First-principles data

AgAu(CN)₂ (space group No. 71) by r²SCAN => magnetization M 0.00 μB/atom